compound & symmetry & method & result \\
\hline
L21 Co2FeIn & - & GGA-PBEsol & calculated Eg 0.0 eV \\
hexagonal Mg3Y3AuSi2 & P-62m & GGA-PBEsol & DOS near EF (about ±0.2 eV) 0.280 states/eV per atom; G_Hill 54.30 GPa; aggregate Young's modulus Y (VRH) 132.6 GPa; c11 141.7 GPa; c12 31.67 GPa; c13 61.56 GPa \\